According to GGA-PBEsol, NaBO2 (space group P21/c) has a mean bond length between the Na site and its 4 nearest neighbours of 2.313 Å.